DFT results

Compound  Symmetry  System  Theory  Result
BaCrSb₂  I4/mmm  -  PET-OMat-S (machine-learned potential)  lowest zone-center optical phonon frequency (negative if imaginary) -103.8 1/cm
Sc₂In₃AlN₆  P2/m  -  SevenNet-l3i5 (machine-learned potential)  lowest zone-center optical phonon frequency (negative if imaginary) 97.12 1/cm
Sn₂GeSi₃N₈  Pm  -  PET-OMAD-S (machine-learned potential)  lowest zone-center optical phonon frequency (negative if imaginary) 82.92 1/cm
trigonal caesium antimony bromide  -  -  DFT (r2SCAN)  lowest zone-center optical phonon frequency (negative if imaginary) 20.63 1/cm
Pb4AlRuTa2O12  I4/mmm  -  MACE-MPA-0 (machine-learned potential)  lowest zone-center optical phonon frequency (negative if imaginary) -91.48 1/cm
ScInAl₂N₄  P3m1  (10-10) in-plane biaxial strain of -3%  DFT-PBEsol  lowest zone-center optical phonon frequency (negative if imaginary) 70.73 1/cm; mean electronic dielectric constant ε∞ 5.923; isotropically averaged refractive index n(λ → ∞) 2.434
KCNTe  Pbcm  -  vdW-DF  lowest zone-center optical phonon frequency (negative if imaginary) 24.05 1/cm
In₂GaP₃  Imm2  -  DFT (r2SCAN)  lowest zone-center optical phonon frequency (negative if imaginary) 71.08 1/cm
ZrTaSi4  P2  -  MACE-MPA-0 (machine-learned potential)  lowest zone-center optical phonon frequency (negative if imaginary) 110.3 1/cm
Al₄C₂TeSe  R3m  -  PET-OMAD-S (machine-learned potential)  lowest zone-center optical phonon frequency (negative if imaginary) 23.57 1/cm
H-phase Ti₂AlC  -  under an applied pressure of 6 GPa  PET-OMat-S (machine-learned potential)  lowest zone-center optical phonon frequency (negative if imaginary) 97.93 1/cm
Sr4N2O  I4/mmm  -  MACE-MPA-0 (machine-learned potential)  lowest zone-center optical phonon frequency (negative if imaginary) -80.08 1/cm